Computed values

crystal, symmetry, method, shear modulus (Hill average) [GPa], Young's modulus (Hill average) [GPa], highest zone-centre vibration of the computed cell [cm⁻¹], energy of mixing from K2PdH3Cl and K2PdH3Br in the Amm2 structure [meV/atom], Poisson's ratio (Hill average), longitudinal speed of sound in a polycrystal [km/s]
K4Pd2H6BrCl, Imm2, PET-OMat-S (machine-learned potential), 8.02, 19.33, 1975, 1.201, 0.206, 2.736